Simulation summary

Within RPBE-D3//r2SCAN+rVV10, CF(ads) on a-SiO<sub>2</sub>, OH site density 4.1 /nm² (coverage 0.69 per nm², reacted: split into CO (with O from the surface, on Si) and F (on Si), 1 C-F bond opened) (remark: the same calculation in r2SCAN+rVV10 missed its lab check; one small patch, and a learned potential made the glass; the surface is metastable, as it has a lower form; other products may be lower) is found to have a reactive adsorption energy from the gas (negative if exothermic) of -2.45 eV.
AlMe2Cl adsorbed on fluorinated wurtzite ZnO(0001), with 5.6 bridging F per nm² (coverage 0.92 per nm², reacted: split into AlC2H6 (on F and Zn) and Cl (on Zn), 1 Al-Cl bond opened) was studied in ωB97M-V//r2SCAN+rVV10 (remark: not checked against measurements; the slab has an unscreened polarization field; counts from the monomer, though the vapour can be largely dimers; other products may be lower), where its reactive adsorption energy from the gas (negative if exothermic) equals -3.42 eV.
acetic acid adsorbed on Si(111), with one H on each top Si atom (coverage 0.87 per nm², reacted: C2H5O2 (with H from the surface, on Si)) was studied in r2SCAN+rVV10 (remark: not checked against measurements; other products may be lower), where its reactive adsorption energy from the gas (negative if exothermic) equals -1.03 eV.
atomic O adsorbed on aminated monoclinic HfO2(001), with 3.8 bridging NH2 and 3.8 bridging OH per nm² (coverage 0.95 per nm², reacted: NOH2 (with NH2 from the surface, on Hf)) was studied in HSE06-D3//r2SCAN+rVV10 (remark: not checked against measurements; the surface is metastable, as it has a lower form; other products may be lower), where its reactive adsorption energy from the gas (negative if exothermic) equals -3.28 eV.
MoF<sub>6</sub> on amorphous Al<sub>2</sub>O<sub>3</sub> (7.2 F per nm²) (coverage 0.90 per nm², reacted: MoOF6 (with O from the surface, on Al)) was studied in HSE06-D3//r2SCAN+rVV10 (remark: not checked against measurements; one small patch, and a learned potential made the glass; the surface is metastable, as it has a lower form; other products may be lower), where its reactive adsorption energy from the gas (negative if exothermic) equals -2.53 eV.
Within RPBE-D3//r2SCAN+rVV10, 2,2,6,6-tetramethyl-3,5-heptanedione (enol) adsorbed on bare Cu2O(111) (coverage 0.81 per nm², reacted: split into C11H19O2 (on Cu) and H (on O), 1 O-H bond opened) (remark: other products may be lower) is found to have a reactive adsorption energy from the gas (negative if exothermic) of -1.65 eV.
SF4 adsorbed on Si0.5Ge0.5(100)-(2×1), with one H on each dimer atom (coverage 0.82 per nm², reacted: split into SF3 (on Ge) and F (on Si), 1 S-F bond opened) was studied in r2SCAN+rVV10 (remark: not checked against measurements; one random arrangement of the alloy; other products may be lower), where its reactive adsorption energy from the gas (negative if exothermic) equals -1.84 eV.
Within RPBE-D3//r2SCAN+rVV10, SiCl4 adsorbed on GaN(0001), with H on three in four of the top Ga atoms (coverage 0.95 per nm², reacted: split into SiH2Cl2 (with H2 from the surface, on Ga) and 2 × Cl (on Ga), 2 Si-Cl bonds opened) (remark: not checked against measurements; the slab has an unscreened polarization field; other products may be lower) is found to have a reactive adsorption energy from the gas (negative if exothermic) of -1.45 eV.
Hf(OtBu)4 adsorbed on hydroxylated anatase TiO2(001), with 4.7 terminal OH per nm² (coverage 0.39 per nm², reacted: HfC16H37O4 (with H from the surface, on O)) was studied in rev-vdW-DF2//r2SCAN+rVV10 (remark: not checked against measurements; the real surface's reconstruction is left out; other products may be lower), where its reactive adsorption energy from the gas (negative if exothermic) equals -1.37 eV.
Within rev-vdW-DF2, ClF<sub>3</sub>/NH-terminated TiN(111), NH filling the next N layer (coverage 1.08 per nm², reacted: split into F2Cl (on Ti) and F (on Ti), 1 Cl-F bond opened) (remark: not checked against measurements; an idealized termination) is found to have a reactive adsorption energy from the gas (negative if exothermic) of -5.42 eV.
WCl<sub>6</sub> on clean C54-TiSi<sub>2</sub>(001) (coverage 0.64 per nm², reacted: split into WCl3 (on Si and Ti) and 3 × Cl (on Ti), 3 W-Cl bonds opened) was studied in rev-vdW-DF2 (remark: not checked against measurements; the thin slab distorts; the surface is metastable, as it has a lower form; other products may be lower), where its reactive adsorption energy from the gas (negative if exothermic) equals -8.45 eV.
Within RPBE-D3//r2SCAN+rVV10, CO<sub>2</sub>(ads) on a-InGaZnO<sub>4</sub>, OH site density 6.9 /nm² (coverage 0.86 per nm², reacted: CHO3 (with OH from the surface, on In and Zn)) (remark: not checked against measurements; one small patch, and a learned potential made the glass; the surface is metastable, as it has a lower form; other products may be lower) is found to have a reactive adsorption energy from the gas (negative if exothermic) of -0.37 eV.